Simulation summary

the product complex of the gas-phase protolysis Rh(acac)(cod) + HI → Rh(cod)I + Hacac, singlet; Hacac: acetylacetone (enol), acac: acetylacetonate, cod: 1,5-cyclooctadiene / ωB97X-D3(BJ) / Rh-O distance (bond that the reaction breaks) 2.14 Å / Rh-O Mayer bond order (bond that the reaction breaks) 0.17 / H-I distance (bond that the reaction breaks) 4.25 Å / H-I Mayer bond order (bond that the reaction breaks) 0.00 / Rh-I distance (bond that the reaction forms) 2.63 Å / Rh-I Mayer bond order (bond that the reaction forms) 0.78
gaseous Rh(hfac)(CO)2, name: dicarbonyl(hexafluoroacetylacetonato)rhodium / ωB97X-D3(BJ) / Rh-O distance (center to ligand) 2.048 Å / Rh-C distance (center to ligand) 1.864 Å / C-Rh-C angle 91 degrees / smallest C-Rh-O angle 90 degrees / largest C-Rh-O angle 179 degrees / O-Rh-O angle 89 degrees
gaseous Rh(acac)2⁻, singlet, anion of: bis(acetylacetonato)rhodium / ωB97X-D3(BJ) / Rh-O distance (center to ligand) 2.034 Å / smallest O-Rh-O angle 87 degrees / largest O-Rh-O angle 180 degrees
the transition state of the gas-phase protolysis Rh(acac)(cod) + HI → Rh(cod)I + Hacac, singlet path; Hacac: acetylacetone (enol), acac: acetylacetonate, cod: 1,5-cyclooctadiene / ωB97X-D3(BJ) / Rh-O distance (breaking bond) 2.09 Å / Rh-O Mayer bond order (breaking bond) 0.54 / H-I distance (breaking bond) 1.98 Å / H-I Mayer bond order (breaking bond) 0.51 / Rh-I distance (forming bond) 3.63 Å / Rh-I Mayer bond order (forming bond) 0.14
gaseous Rh(dmap)3, dmap: 1-dimethylamino-2-propoxo / PBE0-D3(BJ) / Rh-O distance (centre to ligand) 1.968 Å / Rh-N distance (centre to ligand) 2.247 Å / intrinsic atomic orbital charge on the central Rh 1.02 e / Bader charge on the central Rh 1.24 e
gas-phase protolysis Rh(C2H4)2Cp + CH3OH → Rh(C2H4)2(CH3O) + CpH / ωB97X-D3(BJ) / Rh-O distance (new bond in the first product) 1.95 Å / Rh-O Mayer bond order (new bond in the first product) 0.64 / Hirshfeld charge on the Rh in the first product 0.36 e / H-C distance (new bond in the second product) 1.11 Å / H-C Mayer bond order (new bond in the second product) 0.92
gas-phase protolysis Rh(C2H4)2(acac) + HCOOH → Rh(C2H4)2(HCOO) + Hacac, Hacac: acetylacetone (enol), acac: acetylacetonate / ωB97X-D3(BJ) / Rh-O distance (reacting bond in the first reactant) 2.05 Å / Rh-O Mayer bond order (reacting bond in the first reactant) 0.72 / Hirshfeld charge on the Rh in the first reactant 0.36 e / H-O distance (reacting bond in the second reactant) 0.97 Å / H-O Mayer bond order (reacting bond in the second reactant) 0.95
gas-phase ligand exchange Rh(acac)3 + BH3 → RhH(acac)2 + BH2OC(CH3)(CHC(CH3)(O)), acac: acetylacetonate / ωB97X-D3(BJ) / Rh-O distance (reacting bond in the first reactant) 2.00 Å / Rh-O Mayer bond order (reacting bond in the first reactant) 1.11 / Hirshfeld charge on the Rh in the first reactant 0.56 e / B-H distance (reacting bond in the second reactant) 1.20 Å / B-H Mayer bond order (reacting bond in the second reactant) 0.98 / Hirshfeld charge on the B in the second reactant 0.18 e